Simulation summary

thermal ALD of TiSi2 on Si-terminated C49-TiSi2(021) (axes a < c < b) from Ti(CH3)2Cp2, then SiCl4, then H2, doses: 10 Pa for 2 s then 100 Pa for 10 s then 100 Pa for 10 s, with 5 s purges by a mean-field microkinetic model on optB88-vdW//rev-vdW-DF2 (worse than guessing on published processes) (remark: this model missed its lab check; the model has no sink for the precursor's carbon, so any that stays limits growth; no growth of TiSi2, with solid SiC favoured; that may be false, as this functional puts deposition too far uphill) -> net Si deposition per ALD cycle at 400 °C 0.00 atoms/nm², net Ti deposition per ALD cycle at 400 °C 0.012 atoms/nm²
thermal ALD, film: TaSi2, starting surface: TaSi2(10-12), Si-terminated, pulse sequence: Ta(CH3O)5, Si3H8, doses: 10 Pa for 2 s then 100 Pa for 10 s, with 5 s purges by a mean-field microkinetic model on r2SCAN+rVV10//rev-vdW-DF2 (worse than guessing on published processes) (remark: this model missed its lab check; growth from the precursor alone may be false; the model has no sink for the precursor's carbon, so any that stays limits growth; saturation is unsure, as dense layers rebuild the surface; no growth of TaSi2, with solid C favoured; that may be false, as this functional puts deposition too far uphill) -> net Si deposition per ALD cycle at 300 °C 0.00 atoms/nm², net Ta deposition per ALD cycle at 300 °C 0.00 atoms/nm²
thermal ALD of TiSi on Si-terminated TiSi(210) (axes b < c < a) from Ti(CH3)2Cp2, then SiH3N(CH3)2, doses: 10 Pa for 2 s then 100 Pa for 10 s, with 5 s purges by a mean-field microkinetic model on rev-vdW-DF2 (worse than guessing on published processes) (remark: this model missed its lab check; growth from the precursor alone may be false; the model has no sink for the precursor's carbon, so any that stays limits growth; no growth of TiSi, with solid SiC favoured; that may be false, as this functional puts deposition too far uphill) -> net Si deposition per ALD cycle at 200 °C 0.00 atoms/nm², net Ti deposition per ALD cycle at 200 °C 0.00 atoms/nm²